| Formula | Space group | Case | Method | Remark | Result |
|---|---|---|---|---|---|
| PdSeS | P3m1 | isolated sheet, layer count 2 | r2SCAN+D3(BJ) | doubtful | work function 4.93 eV |
| W2B | I4/mcm | Ga(B), 1/8 substitution | r2SCAN+SOC | - | density of states within about 0.4 eV of the Fermi energy 0.501 states/eV per atom |
| PtGaGe | F-43m | - | BEEF-vdW | - | density of states within about 0.4 eV of the Fermi energy 0.325 states/eV per atom |
| Ca3Mg3Pd5AuGa6 | P31m | middle one of the dopant pairs | HSE06 hybrid DFT | - | density of states within about 0.4 eV of the Fermi energy 0.336 states/eV per atom |
| ordered PbS0.4Te0.6 | R-3m | Na(Pb) (site 1 of 3), 1/20 substitution | r2SCAN meta-GGA | - | computed widest DOS gap near the Fermi level EF 0.849 eV; computed energy of the lowest unoccupied state relative to the highest occupied state 0.000 eV |
| Ti2Si3 | P63/mmc | V(Si)× (7-fold site), 40-site supercell | r2SCAN+rVV10 | - | density of states within about 0.4 eV of the Fermi energy 0.537 states/eV per atom |
| La3Pd2Sn4 (010) | C2/m | 7.0 Å slab | DFT (PBEsol) | - | density of states within about 0.2 eV of the Fermi energy 0.964 states/eV per atom |
| Mn2Co3Ge | P-3m1 | - | DFT (PBEsol) | - | lattice parameter a 3.989 Å; c-axis lattice parameter 9.787 Å |